Sr2Co2O5 (P4/mmm) | r²SCAN+U shifted to the HSE06 gap | static refractive index n(0) 2.25 | clamped-ion dielectric permittivity ε(∞) 5.06 | real refractive index (589 nm) 2.39 | long-wavelength birefringence 0.035 | birefringence at 589 nm 0.051 | direct absorption onset at α = 1 μm⁻¹ 2.84 eV